{"compound": "rutile TiO₂", "system": "(100) film strained 50% of the way to the lattice of RuO2, space group Pnn2, the ideal rutile cell's axes", "method": "PBEsol on r2SCAN+rVV10 geometries", "remark": "not checked against measurements", "average a-axis dynamical effective charge of titanium [e]": 6.44, "site-averaged b-axis Born effective charge of titanium [e]": 6.36, "avg. Ti Born effective charge (BEC, cc component) [e]": 7.39, "average a-axis dynamical effective charge of oxygen [e]": -3.22, "site-averaged b-axis Born effective charge of oxygen [e]": -3.18, "avg. O Born effective charge (BEC, cc component) [e]": -3.69}
{"compound": "SiGe (F-43m) with Al on 3.7% of the Ge sites (8.7×10²⁰ cm⁻³)", "system": "ordered alloy, periodic array of neutral dopants, at the undoped r2SCAN lattice, no spin-orbit coupling", "method": "DFT-r2SCAN", "remark": "the same calculation in HSE06 missed its lab check", "calculated change in E_g on adding as many holes to the undoped host in jellium [eV]": 0.019, "hole optical mass in the jellium-doped pure host at equal carrier density [m_0]": 0.326, "unscreened plasma frequency ħω_p (undoped host, same hole density, compensating jellium) [eV]": 1.92}
{"compound": "amorphous InGaZnO_x (In/Ga/Zn molar ratio 5/1/6)", "system": "O atom (neighbours In at 2.07 Å (which has 5 O), In at 2.07 Å (5 O), In at 2.12 Å (5 O); 2.74 Å from the defect) at an O vacancy (charge +2; the missing O was bonded to 1 In, 1 Ga and 1 Zn; nearest metals Zn at 2.4 Å, Ga at 2.7 Å, In at 2.8 Å, Zn at 3.2 Å and Zn at 3.3 Å)", "method": "DFT-r2SCAN", "remark": "not checked against measurements; a learned potential made the glass; without the cell's charged background, about 0.2 eV higher per unit of positive charge; with the core hole its sign may differ", "O 1s BE shift (initial state only) vs. mean O BE of the defect-free film [eV]": 0.00, "change in the atom's initial-state O 1s binding energy on introducing the defect [eV]": -0.67}
{"compound": "bare W(110)", "system": "reaction aniline → C6H6N* + H* (by C-H scission), 1.13 nm² cell", "method": "optB88-vdW//r2SCAN+rVV10", "remark": "r2SCAN+rVV10 missed its lab check on barriers", "energy barrier with respect to the adsorbed state [eV]": 0.90, "transition-state energy referenced to the reactants at infinite separation [eV]": -2.01}
{"compound": "the gas-phase reaction Hf(NMe2)3 → Hf(NMe2)2 + NMe2", "method": "a collision-limit estimate on ωB97M-V//PBE0-D3(BJ)", "remark": "not checked against measurements", "log10 of an upper bound on the high-pressure rate constant in s⁻¹ at 200 °C": -19.3, "log10 of an upper bound on the high-pressure rate constant in s⁻¹ at 300 °C": -12.6, "log10 of an upper bound on the high-pressure rate constant in s⁻¹ at 400 °C": -7.9}
{"compound": "gaseous Re(OH)2", "system": "name: dihydroxorhenium", "method": "ωB97X-D3(BJ)", "remark": "a ground state's spin is unsure", "zero-point energy [eV]": 0.699, "minimum harmonic frequency ω_min [1/cm]": 63, "largest harmonic wavenumber [1/cm]": 3878}
{"compound": "AlMe3 adsorbed on Si(100)-(2×1), with one OH and one H on each dimer, and every OH on the same side of the row", "system": "not dissociated, surface concentration 0.85E14 cm-2", "method": "CCSD(T)-corrected RPA+rSE//r2SCAN+rVV10", "remark": "not checked against measurements; counts from the monomer, though the vapour can be largely dimers; at best metastable, as a reacted form is lower in r2SCAN+rVV10", "adsorption energy (negative if bound) [eV]": -1.25}
{"compound": "OH-functionalized amorphous SiO₂ at 4.1 OH/nm²", "system": "etch step (*O)2Si(OH)2 + H3PO4(g) → (*O)Si(OH)2(OPO(OH)2) + *OH (H3PO4 breaking the Si-O back bond; once the site has reacted with 1 H2O), at the Si atom initially coordinated to four O atoms at 1.61, 1.63, 1.63 and 1.63 Å, breaking the 1.63 Å bond, 1.45 nm² supercell", "method": "r2SCAN+rVV10", "remark": "one patch of a glass that a learned potential made; one site of one small amorphous model; the surface is metastable, as it has a lower form", "r(Si–O) (newly formed bond, product) [angstrom]": 1.63, "r(O–H) (newly formed bond, product) [angstrom]": 1.02}
{"compound": "ordered Hf₀.₅Zr₀.₅O₂", "space_group": "Pc", "system": "complex of an aluminum-on-hafnium substitution and a fluorine-on-oxygen substitution, ordered alloy, ground-state structure in each charge state", "method": "DFT-r2SCAN", "remark": "not checked against measurements", "lowest of the three principal elastic dipole components, charge -2, Fermi level pinned to the VBM (positive = lattice dilation) [eV]": 0.6, "second-largest principal value of the elastic dipole tensor P_ij at q = -2 with the Fermi level at the valence band edge (positive sign for expansion) [eV]": 4.8, "largest principal value of the elastic dipole tensor in charge state -2 with the Fermi level at the VBM (positive for lattice expansion) [eV]": 9.5}
{"compound": "two-atom system of uncharged Ru and In in free space", "system": "lowest state found, referenced to the free atoms", "method": "scalar-relativistic Hartree-Fock", "remark": "not checked against measurements", "interaction potential at an internuclear distance of 0.8 Å [eV]": 598.6, "interaction potential at an internuclear distance of 0.9 Å [eV]": 368.8, "interaction potential at an internuclear distance of 1 Å [eV]": 238.1, "interaction potential at an internuclear distance of 1.1 Å [eV]": 157.6, "interaction potential at an internuclear distance of 1.2 Å [eV]": 105.4, "interaction potential at an internuclear distance of 1.3 Å [eV]": 71.03}
{"compound": "gaseous W(NtBu)(NMe2)⁻", "system": "triplet, anion of: (tert-butylimido)(dimethylamido)tungsten", "method": "ωB97X-D3(BJ)", "remark": "a ground state's spin is unsure", "zero-point energy [eV]": 5.630}
{"compound": "gaseous AsO2(OH)⁺", "system": "doublet, cation of: hydroxodioxoarsenic", "method": "ωB97X-D3(BJ)", "zero-point energy [eV]": 0.529, "minimum harmonic frequency ω_min [1/cm]": 226, "largest harmonic wavenumber [1/cm]": 3685}
{"compound": "bare (0001)-oriented ruthenium surface", "system": "C atom (in CO; bonded to O, and to 3 Ru of the surface) of the adsorbed product of the step Ru(dmbd)(CO)3 → Ru(dmbd)(CO)2* + CO* (dmbd = 2,3-dimethylbutadiene), surface concentration Γ = 0.99 nm⁻²", "method": "r2SCAN ΔSCF on r2SCAN+rVV10 geometries", "remark": "not checked against measurements; the product may have lower forms", "C 1s CLS with the bare-surface work function added, vs. gaseous Ru(dmbd)(CO)₃ (C site bonded to O and Ru) [eV]": -2.97, "initial-state part of the C 1s shift (relative to C bonded to O and Ru in gaseous Ru(dmbd)(CO)3, after adding the adsorbate-free surface's work function) [eV]": 0.06, "final-state (screening) part of the C 1s shift (relative to C bonded to O and Ru in gaseous Ru(dmbd)(CO)3, after adding the adsorbate-free surface's work function) [eV]": -3.03}
{"compound": "wurtzite AlN with Hf on 6.25% of the cation sites and compensating vacancies on 2.08% of the cation sites", "system": "(0001) film at +1% biaxial strain, one quasi-random Al44Hf3N48 cell", "method": "r2SCAN+rVV10", "cell volume divided by the number of cation sites [Å^3]": 21.58, "c/a ratio": 1.565, "mean dimensionless internal parameter, u": 0.3886, "half the trace of the in-plane stress tensor (tensile positive) [GPa]": 4.2}
{"compound": "addition MoO₂Cl₂(g) + HCHO(g) → Mo(HCOO)(OH)Cl₂(g)", "method": "CCSD(T)//ωB97X-D3(BJ)", "remark": "not checked against measurements; its basis overbinds saddles with such heavy atoms, so the barrier is probably too low", "298 K enthalpy of the transition structure for elementary step 2 of 2 on the singlet PES relative to infinitely separated reactants [kJ mol⁻¹]": 196.0}
{"compound": "the reactant complex of the gas-phase abstraction TiI4 + SiH3 → TiI3 + SiH3I", "system": "doublet", "method": "ωB97X-D3(BJ)", "entropy difference ΔS vs. free reactants (298 K, 1 bar) [J/(mol K)]": -99.1, "Hirshfeld charge of the first reactant fragment [e]": 0.06, "net spin population on the first reactant fragment": 0.06}
{"compound": "amorphous Ga2O3", "system": "Ga atom (neighbours O at 1.83, 1.85, 1.86 and 1.88 Å; nearest metal Ga at 2.94 Å; 3.86 Å from the defect) at an O vacancy holding two H (charge +1; as one H on metal and a hydroxyl; the missing O was bonded to 3 Ga; nearest metals Ga at 1.9 Å, Ga at 1.9 Å, Ga at 2.5 Å, Ga at 3.3 Å and Ga at 3.5 Å)", "method": "HSE06 on r2SCAN geometries", "remark": "a learned potential made the glass; this form is never the stable one in HSE06", "s-orbital spin population in the atom's PAW sphere [electrons]": 0.005, "atomic p spin population (PAW sphere) [electrons]": 0.005, "d component of the site-projected spin magnetisation (PAW sphere) [electrons]": 0.001}
{"compound": "the gas-phase dissociation RhCl(PF3)⁻ → Rh(PF3) + Cl⁻", "method": "ωB97M-V//ωB97X-D3(BJ)", "remark": "not checked against measurements", "dissociation energy (T = 0 K) [eV]": 2.56}
{"compound": "amorphous Si₃₆F₈O₆₈ representing fluorosilicate glass (SiOF) with 7 at.% F", "system": "reaction Si-O + H2O → Si-OH + H-O of one molecule with one Si-O bond, one Si–O–Si linkage of 135° picked for low TS energy, reacting bond 1.62 Å, with 1 F and 3 O on the attacked Si and 2 Si on the leaving O", "method": "r2SCAN+rVV10", "remark": "this method missed its lab check on reaction energies; the glass is a bond-switching model", "reaction free energy ΔG (T = 25 °C, p = 1 bar for each gas) [eV]": 0.13, "reaction free energy ΔG (T = 400 °C, p = 1 bar for each gas) [eV]": 0.72, "reaction free energy ΔG (T = 900 °C, p = 1 bar for each gas) [eV]": 1.44}
{"compound": "gas-phase DEA reaction POI + e⁻ → PO + I⁻", "method": "ωB97M-V//ωB97X-D3(BJ)", "remark": "not checked against measurements", "minimum energy thermochemically required for the reaction at 0 K [eV]": -0.67}
{"compound": "ferroelectric Pca21-phase Hf₀.₅Zr₀.₅O₂ with uncompensated V_O (1.56% of O sites)", "system": "-2% biaxial strain relative to the polar phase's (001) plane, lowest-energy orientation for this phase, one Hf₁₆Zr₁₆O₆₃ SQS cell", "method": "DFT-r2SCAN", "remark": "not checked against measurements", "energy relative to the polar o-phase (Pca2_1) film [meV per formula unit]": -21.4}
{"compound": "wurtzite AlN", "system": "complex of a zinc-on-aluminum substitution and interstitial hydrogen, global-minimum configuration found for each charge state", "method": "DD-r2SCAN", "remark": "not checked against measurements", "defect relaxation volume for q = 0 [Å^3]": 8.1, "strain derivative of the formation energy in charge state 0 under tensile biaxial strain in the (001) plane [meV/%]": -119, "strain derivative of the defect formation energy under uniaxial tension along [100], charge state 0 [meV/%]": -42}
{"compound": "H_i in low-density a-InGaZnO₄ (ρ = 5.53 g/cm³)", "system": "defect charge 0, H bridging two Zn at 1.75 and 1.82 Å, H to nearest O 2.48 Å", "method": "DFT-r2SCAN", "remark": "a learned potential made the glass", "Bader charge on H [e]": -0.25}
{"compound": "one added water molecule (whole or as two hydroxyls) in amorphous In-Zn oxide (In:Zn = 1:2)", "system": "at a site beside a void where it rests at charge 0 as two hydroxyls, with O bonded to Zn at 1.99 Å, In at 2.18 Å, In at 2.36 Å, and O bonded to In at 2.20 Å, In at 2.21 Å, Zn at 2.46 Å, Fermi level at the conduction band minimum, against water vapour", "method": "DFT-HSE06", "remark": "a learned potential made the glass; not checked against measurements, and a related check on crystals missed; without dispersion; one site in one model", "energy of formation for charge state 0 [eV]": -1.18}